Calculated properties

hybrid DFT (HSE06) run on 4H-SiC, C-on-Si antisite defect paired with Ga at the Si position, 4H polytype, charge 0, spin 1/2, on the hexagonal site of Si and the quasi-cubic site of Si, about Cs symmetry, nucleus: C with 3 Si at 1.85 to 1.88 Å and 1 Ga at 1.98 Å, 3.28 Å from the atom with the most spin, mean of 2 alike finished: isotropic HFCC for ¹³C = 6.38 MHz, dipolar ¹³C hyperfine coupling constant T (A∥ = a_iso + 2T) = 7.39 MHz, Voronoi spin population of the atom = 0.067 electrons, s-orbital spin population in the atom's PAW sphere = 0.002 electrons, p-orbital spin population in the atom's PAW sphere = 0.040 electrons
PBEsol on HSE06 geometries run on C [Fd-3m], substitutional Mg atom paired with a substitutional Sn atom, charge +1, spin 1/2, about Cs symmetry, nucleus: C with 3 C at 1.50 to 1.52 Å and 1 Sn at 1.99 Å, with the most spin, mean of 2 alike finished: isotropic HFCC for ¹³C = 18.5 MHz, dipolar ¹³C hyperfine coupling constant T (A∥ = a_iso + 2T) = 16.6 MHz, Voronoi spin population of the atom = 0.136 electrons
r2SCAN on HSE06 geometries run on monoclinic ZrO2, C at the O position paired with Sc at the Zr position, charge 0, spin 1/2, on the O site with 3 Zr at a mean 2.09 Å, about C1 symmetry, nucleus: C with 1 O at 1.41 Å, 3 Zr at 2.22 to 2.81 Å and 1 Sc at 2.30 Å, part of the defect and with the most spin (remark: this charge is never the stable one; in a test radical the isotropic part was over 25% off the all-electron value) finished: isotropic HFCC for ¹³C = 130 MHz, dipolar ¹³C hyperfine coupling constant T (A∥ = a_iso + 2T) = 60.8 MHz
PBEsol on HSE06 geometries run on cubic BN, C at the N position paired with H at an interstitial site, charge -1, spin 1/2, about Cs symmetry, nucleus: C with 4 B at 1.52 to 1.56 Å, part of the defect, 1.52 Å from the atom with the most spin (remark: this charge is never the stable one) finished: isotropic HFCC for ¹³C = -6.81 MHz, dipolar ¹³C hyperfine coupling constant T (A∥ = a_iso + 2T) = 2.63 MHz, Voronoi spin population of the atom = 0.018 electrons